Ga7As4Sb3 [P1], Se substituting for Sb (site 1 of 3), 1 in 6 by HSE06 hybrid DFT => calculated occupied-unoccupied gap 0.000 eV
SnMn2ZnO6 [R3, No. 146] by HSE06 hybrid DFT => calculated occupied-unoccupied gap 1.181 eV, largest single-site spin moment (m_max) 4.221 μB
PbS (lead sulphide) [P6_3/mmc, No. 194], bismuth-for-lead substitution (Bi_{Pb}), sublattice concentration 1/18 by MS0 => calculated occupied-unoccupied gap 0.000 eV
CdZn6Se3Te4 [R3m] by PBEsol+D3(BJ) => calculated occupied-unoccupied gap 0.058 eV
InGa3AsSb3 [Pmm2], neutral As vacancy, 32-atom cell by DFT (PBEsol) => calculated occupied-unoccupied gap 0.000 eV
HfO2 (hafnium dioxide) [P4_2/nmc, No. 137], vanadium-for-hafnium substitution, 6.25% V substitution by vdW-DF-cx => calculated occupied-unoccupied gap 0.146 eV
GaIn3S3Se3 [R3, No. 146], neutral gallium vacancy (V_{Ga}), 40-atom simulation cell by optB88-vdW => calculated occupied-unoccupied gap 0.000 eV
Ge [P43212], Cd substituting for Ge (site 1 of 2), 1 in 48 by rev-vdW-DF2 => calculated occupied-unoccupied gap 0.000 eV
CdGa4Bi4S [Cm], Ge substituting for Ga (site 4 of 4), 1 in 12 by HSE06 hybrid DFT => calculated occupied-unoccupied gap 0.000 eV
AlInO3 [R3, No. 146], neutral indium vacancy (V_{In}) (3-fold site), 40-atom simulation cell by DD-RSH-CAM => calculated occupied-unoccupied gap 3.970 eV, total spin magnetic moment of the cell 3 μB, largest single-site spin moment (m_max) 0.760 μB
Lu2GeSiO7 [Cm], neutral Cu interstitial, 33-atom cell by HSE06 hybrid DFT => calculated occupied-unoccupied gap 1.165 eV, total spin magnetic moment of the cell 1 μB, largest single-site spin moment (m_max) 0.112 μB
MoW3S5Te3 [Pm, No. 6], chlorine-for-sulfur substitution (Cl_{S}) (site 4 of 5), sublattice concentration 1/10 by r²SCAN+D3(BJ)-ATM => calculated occupied-unoccupied gap 0.000 eV
Cu2Te2O5Cl2 [P-4, No. 81], bromine-for-chlorine substitution (Br_{Cl}), sublattice concentration 1/8 by HSE06 hybrid DFT (remark: not the ground state) => calculated occupied-unoccupied gap 2.962 eV, total spin magnetic moment of the cell 8 μB, largest single-site spin moment (m_max) 0.735 μB
Ga2Al2AsSb3 [Cm], neutral Ga interstitial, 48-atom cell by HSE06 hybrid DFT => calculated occupied-unoccupied gap 0.000 eV
InScSe2 [R3m, No. 160] by vdW-DF3-opt1 => calculated occupied-unoccupied gap 0.000 eV
Al4Bi2O9 [Pbam, No. 55], ruthenium-for-bismuth substitution (Ru_{Bi}), sublattice concentration 1/4 by LDA+SOC => calculated occupied-unoccupied gap 0.000 eV
Zn2HgO3 [Fdd2, No. 43], gallium-for-zinc substitution (Ga_{Zn}) (site 1 of 3), sublattice concentration 1/8 by HSE06 hybrid DFT => calculated occupied-unoccupied gap 0.000 eV
GaBAs2 [Fmm2, No. 42], neutral interstitial copper (Cu_{i}), 32-atom simulation cell by PBEsol+D3(BJ) => calculated occupied-unoccupied gap 0.000 eV
In6PAs3Sb2 [P-4m2, No. 115], neutral phosphorus interstitial (P_{i}), 24-atom simulation cell by HSE06 hybrid DFT => calculated occupied-unoccupied gap 0.000 eV
RbSiH3 (rubidium silanide) [P2_1/m, No. 11], neutral hydrogen vacancy (V_{H}) (site 2 of 2), 30-atom simulation cell by DFT-LDA => calculated occupied-unoccupied gap 0.138 eV
Hg2Cd4Se3Te3 [P3m1, No. 156], antimony-for-mercury substitution (Sb_{Hg}) (next to 1 Se and 3 Te), sublattice concentration 1/6 by DFT (PBEsol) => calculated occupied-unoccupied gap 0.000 eV
kesterite ZnCu2GeTe4 by WC => calculated occupied-unoccupied gap 0.000 eV
Cd3Zn4O7 [Cm], neutral Cd vacancy (site 1 of 3), 28-atom cell by HSE06 hybrid DFT => calculated occupied-unoccupied gap 0.543 eV, total spin magnetic moment of the cell 2 μB, largest single-site spin moment (m_max) 0.734 μB
HgCu2SiSe2Te2 [C2, No. 5], arsenic-for-selenium substitution (As_{Se}), sublattice concentration 1/8 by r²SCAN+SOC => calculated occupied-unoccupied gap 0.000 eV